r2SCAN predicts that a Zn atom (bonded to 4 O at 1.92 to 2.11 Å) (the lower in coupling of 2 such) in amorphous In-Ga-Zn-O (In:Ga:Zn = 1:3:6) (quenched sample no. 7, free of defects) (remark: such values missed their lab check; a learned potential made the glass) has a quadrupole coupling C_Q of ⁶⁷Zn of 28.0 MHz and a field-gradient asymmetry η of 0.89.

r2SCAN predicts that a Zn atom (bonded to 4 O at 1.86 to 2.17 Å) in a-GaZnO (Ga:Zn = 2:1) (quenched sample no. 5, free of defects) (remark: such values missed their lab check; a learned potential made the glass) has a quadrupole coupling C_Q of ⁶⁷Zn of 35.5 MHz and a field-gradient asymmetry η of 0.57.

HSE06 on r²SCAN geometries gives a Zn atom (bonded to 4 O at 1.94 to 2.04 Å) (the higher in coupling of 2 such) in a-GaZnO (Ga:Zn = 1:5) (quenched sample no. 6, free of defects) (remark: such values missed their lab check; a learned potential made the glass) a quadrupole coupling C_Q of ⁶⁷Zn of 16.4 MHz.

r2SCAN predicts that a Zn atom (bonded to 4 O at 1.92 to 2.01 Å) in a-InZnO (In:Zn = 1:5) (quenched sample no. 3, free of defects) (remark: such values missed their lab check; a learned potential made the glass; the sign means little, as η is near 1) has a quadrupole coupling C_Q of ⁶⁷Zn of 14.7 MHz and a field-gradient asymmetry η of 0.99.

r2SCAN gives a Zn atom (bonded to 5 O at 2.01 to 2.11 Å) in amorphous In-Ga-Zn oxide (In:Ga:Zn = 3:2:1) (defect-free, quenched sample 7) (remark: such values missed their lab check; a learned potential made the glass) a quadrupole coupling C_Q of ⁶⁷Zn of 18.6 MHz and a field-gradient asymmetry η of 0.61.

LAK on r²SCAN geometries predicts that a Zn atom (neighbours O at 1.95, 1.96 and 2.02 Å; H at 1.62 Å; nearest metal Zn at 2.65 Å; 1.62 Å from the defect) at an O vacancy holding one H (charge -1; as H on metal; the missing O was bonded to 3 Zn; nearest metals Zn at 1.7 Å, Zn at 1.7 Å, Zn at 2.8 Å, Zn at 3.1 Å and In at 3.1 Å) in a-InZnO (In:Zn = 1:2) (remark: such values missed their lab check; a learned potential made the glass; it may ionize in a larger cell; metals trap two of the electrons, and in HSE06 such forms are almost never as stable as charge +1; includes a lasting rearrangement of the glass) has a quadrupole coupling C_Q of ⁶⁷Zn of 19.0 MHz and a field-gradient asymmetry η of 0.78.

r2SCAN predicts that a Zn atom (bonded to 5 O; to 4 O without the defect; 3.35 Å from the defect) at interstitial H (charge +1; as a hydroxyl; nearest metals Zn at 2.4 Å, Zn at 2.5 Å, Zn at 2.7 Å, In at 2.8 Å and Zn at 3.0 Å) in a-InZnO (In:Zn = 1:3) (remark: such values missed their lab check; a learned potential made the glass) has a quadrupole coupling C_Q of ⁶⁷Zn of -22.7 MHz and a field-gradient asymmetry η of 0.61.

HSE06 on r²SCAN geometries gives a Zn atom (bonded to 4 O; 3.52 Å from the defect) at an O vacancy (charge 0; the missing O was bonded to 4 In; nearest metals In at 1.9 Å, In at 2.3 Å, In at 2.6 Å, In at 2.6 Å and In at 2.8 Å) in amorphous In-Ga-Zn-O (In:Ga:Zn = 3:1:1) (remark: such values missed their lab check; a learned potential made the glass; it may ionize in a larger cell; the sign means little, as η is near 1) a quadrupole coupling C_Q of ⁶⁷Zn of 14.3 MHz.

r2SCAN gives a Zn atom (bonded to 4 O and 1 H; to 4 O without the defect; 1.79 Å from the defect) at an O vacancy with one H 4.2 Å away (charge -1; as H on metal; the missing O was bonded to 1 In and 3 Zn; the metals nearest to the vacant site are Ga at 1.5 Å, In at 1.8 Å, Zn at 2.5 Å, Zn at 2.6 Å and Zn at 3.3 Å) in amorphous In-Ga-Zn oxide (In:Ga:Zn = 1:1:4) (remark: such values missed their lab check; a learned potential made the glass; metals trap two of the electrons, and in HSE06 such forms are almost never as stable as charge +1) a quadrupole coupling C_Q of ⁶⁷Zn of 13.4 MHz and a field-gradient asymmetry η of 0.84.

LAK on r²SCAN geometries predicts that a Zn atom (neighbours O at 1.90, 1.94 and 2.14 Å; H at 1.62 Å; nearest metal Ga at 3.05 Å; 1.62 Å from the defect) at interstitial H (charge -1; as H on metal; nearest metals Zn at 1.6 Å, In at 1.9 Å, Zn at 2.5 Å, Ga at 3.5 Å and Ga at 3.5 Å) in amorphous InGaZnO4 (remark: such values missed their lab check; a learned potential made the glass; usually not the lowest form at this charge) has a quadrupole coupling C_Q of ⁶⁷Zn of 29.3 MHz and a field-gradient asymmetry η of 0.59.

r2SCAN predicts that a Zn atom (bonded to 4 O at 1.93 to 1.99 Å) in amorphous In-Ga-Zn-O (In:Ga:Zn = 1:1:2) (quenched sample no. 7, free of defects) (remark: such values missed their lab check; a learned potential made the glass) has a quadrupole coupling C_Q of ⁶⁷Zn of 30.0 MHz and a field-gradient asymmetry η of 0.12.

r2SCAN predicts that a Zn atom (with a share of the trapped electrons; neighbours O at 1.88, 2.09 and 2.23 Å; nearest metal Ga at 2.34 Å; 1.87 Å from the defect) at an O vacancy (charge 0; the missing O was bonded to 2 Ga and 1 Zn; nearest metals Ga at 1.4 Å, Zn at 1.9 Å, Ga at 2.0 Å, Ga at 3.3 Å and Ga at 3.4 Å) in a-GaZnO (Ga:Zn = 1:1) (remark: such values missed their lab check; a learned potential made the glass) has a quadrupole coupling C_Q of ⁶⁷Zn of -33.4 MHz and a field-gradient asymmetry η of 0.64.

HSE06 on r²SCAN geometries gives a Zn atom (bonded to 4 O; 3.37 Å from the defect) at an O vacancy holding one H (charge +1; as H on metal; the missing O was bonded to 3 In and 1 Ga; nearest metals Ga at 1.7 Å, In at 2.4 Å, In at 2.4 Å, In at 2.8 Å and Zn at 3.5 Å) in amorphous In-Ga-Zn-O (In:Ga:Zn = 5:1:6) (remark: such values missed their lab check; a learned potential made the glass) a quadrupole coupling C_Q of ⁶⁷Zn of 18.7 MHz.

r2SCAN predicts that a Zn atom (bonded to 4 O; 2.93 Å from the defect) at interstitial H (charge +1; as a hydroxyl; nearest metals In at 2.4 Å, Zn at 2.4 Å, Zn at 2.5 Å, Zn at 2.6 Å and Zn at 2.7 Å) in amorphous In-Ga-Zn-O (In:Ga:Zn = 2:1:3) (remark: such values missed their lab check; a learned potential made the glass; the sign means little, as η is near 1) has a quadrupole coupling C_Q of ⁶⁷Zn of 22.3 MHz and a field-gradient asymmetry η of 0.91.

r2SCAN gives a Zn atom (bonded to 3 O; to 4 O without the defect; 2.59 Å from the defect) at an O vacancy (charge 0; the missing O was bonded to 2 In, 1 Ga and 1 Zn; nearest metals In at 1.7 Å, In at 1.9 Å, Zn at 2.6 Å, Ga at 3.2 Å and Ga at 3.3 Å) in amorphous In-Ga-Zn-O (In:Ga:Zn = 5:1:3) (remark: such values missed their lab check; a learned potential made the glass) a quadrupole coupling C_Q of ⁶⁷Zn of 56.9 MHz and a field-gradient asymmetry η of 0.08.

r2SCAN gives a Zn atom (bonded to 4 O; 4.00 Å from the defect) at an O vacancy holding one H (charge -1; as H on metal; the missing O was bonded to 2 In and 1 Ga; nearest metals Zn at 1.6 Å, Ga at 1.7 Å, In at 2.3 Å, In at 2.5 Å and In at 3.7 Å) in amorphous In-Ga-Zn-O (In:Ga:Zn = 1:2:1) (remark: such values missed their lab check; a learned potential made the glass; metals trap two of the electrons, and in HSE06 such forms are almost never as stable as charge +1) a quadrupole coupling C_Q of ⁶⁷Zn of 11.4 MHz and a field-gradient asymmetry η of 0.24.

LAK on r²SCAN geometries predicts that a Zn atom (with a share of the trapped electrons; neighbours O at 1.94, 1.98 and 2.00 Å; nearest metal Zn at 2.50 Å; 1.76 Å from the defect) at an O vacancy with one H 3.9 Å away (charge -1; as H on metal; the missing O was bonded to 4 Zn; the metals nearest to the vacant site are Zn at 1.6 Å, Zn at 1.8 Å, Zn at 1.9 Å, Zn at 2.1 Å and Zn at 2.9 Å) in a-GaZnO (Ga:Zn = 1:2) (remark: such values missed their lab check; a learned potential made the glass; it may ionize in a larger cell; metals trap two of the electrons, and in HSE06 such forms are almost never as stable as charge +1) has a quadrupole coupling C_Q of ⁶⁷Zn of 13.8 MHz and a field-gradient asymmetry η of 0.48.

r2SCAN gives a Zn atom (bonded to 4 O; 2.84 Å from the defect) at interstitial H (charge +1; as a hydroxyl; nearest metals Zn at 2.3 Å, Zn at 2.5 Å, Zn at 2.8 Å, Ga at 3.1 Å and Zn at 3.1 Å) in amorphous In-Ga-Zn-O (In:Ga:Zn = 3:1:2) (remark: such values missed their lab check; a learned potential made the glass) a quadrupole coupling C_Q of ⁶⁷Zn of 12.8 MHz and a field-gradient asymmetry η of 0.79.

LAK on r²SCAN geometries gives a Zn atom (bonded to 4 O; 3.21 Å from the defect) at an O vacancy (charge 0; the missing O was bonded to 2 In and 1 Zn; nearest metals In at 1.9 Å, Zn at 2.3 Å, Zn at 2.6 Å, In at 2.7 Å and Zn at 3.2 Å) in amorphous In-Ga-Zn-O (In:Ga:Zn = 2:1:2) (remark: such values missed their lab check; a learned potential made the glass; it may ionize in a larger cell) a quadrupole coupling C_Q of ⁶⁷Zn of -24.9 MHz.

r2SCAN gives a Zn atom (bonded to 4 O at 1.89 to 2.03 Å) in a-InZnO (In:Zn = 2:1) (quenched sample no. 7, free of defects) (remark: such values missed their lab check; a learned potential made the glass) a quadrupole coupling C_Q of ⁶⁷Zn of -17.5 MHz and a field-gradient asymmetry η of 0.29.

LAK on r²SCAN geometries gives a Zn atom (bonded to 5 O; 3.92 Å from the defect) at an O vacancy holding two H (charge 0; as two H on metals; the missing O was bonded to 3 Ga; nearest metals Ga at 1.9 Å, Ga at 2.1 Å, Ga at 2.6 Å, Ga at 3.0 Å and Ga at 3.4 Å) in a-GaZnO (Ga:Zn = 5:1) (remark: such values missed their lab check; a learned potential made the glass) a quadrupole coupling C_Q of ⁶⁷Zn of -11.0 MHz.

r2SCAN gives a Zn atom (bonded to 4 O at 1.90 to 2.06 Å) in amorphous In-Ga-Zn-O (In:Ga:Zn = 1:4:1) (quenched sample no. 4, free of defects) (remark: such values missed their lab check; a learned potential made the glass) a quadrupole coupling C_Q of ⁶⁷Zn of 21.8 MHz and a field-gradient asymmetry η of 0.26.

r2SCAN predicts that a Zn atom (bonded to 4 O at 1.91 to 2.10 Å) in amorphous In-Ga-Zn-O (In:Ga:Zn = 4:1:1) (quenched sample no. 6, free of defects) (remark: such values missed their lab check; a learned potential made the glass; the sign means little, as η is near 1) has a quadrupole coupling C_Q of ⁶⁷Zn of 23.8 MHz and a field-gradient asymmetry η of 0.95.